DFT results

When an In atom (with a share of the trapped electrons; neighbours O at 2.09, 2.11, 2.18 and 2.39 Å; nearest metal In at 2.68 Å; 4.05 Å from the defect) at interstitial H (charge -1; as a hydroxyl; nearest metals Ga at 2.5 Å, Zn at 2.7 Å, In at 3.0 Å, In at 3.2 Å and Zn at 3.6 Å) in amorphous InGaZnO4 is calculated with HSE06 ΔSCF on r2SCAN geometries (remark: not checked against measurements; a learned potential made the glass; metals trap two of the electrons, and in HSE06 such forms are almost never as stable as charge +1; includes a lasting rearrangement of the glass; without the cell's charged background, about 0.2 eV higher per unit of positive charge), the In 3d core-level binding energy shift relative to the In average in the defect-free film is -0.34 eV.